[DFT-PBE] SnSiGe2 (Fmm2): V/N = 21 Å^3/atom